Calculations on TiCl$_4$ adsorbed on fluorinated α-Al$_2$O$_3$(1$\bar{1}$02) with 8.2 terminal F and 8.2 bridging F per nm² (molecular adsorption, coverage 0.82 nm⁻²) with r2SCAN+rVV10 (remark: the surface is metastable, as it has a lower form; at best metastable, as a reacted form is lower in r2SCAN+rVV10; a bond of the surface opens) yield a shortest bond from adsorbate Cl to surface Al of 2.17 Å, a shortest bond from adsorbate Ti to surface F of 2.05 Å and a largest change in Ti-Cl bond length on adsorption of 0.356 Å.
Calculations on SiH2Cl2 adsorbed on bare Al(111) (coverage 0.91 per nm², intact) with rev-vdW-DF2 (remark: partly dissociated, with a bond stretched by over 18%; at best metastable, as a reacted form is lower in r2SCAN+rVV10) yield a shortest bond from adsorbate Cl to surface Al of 2.35 Å.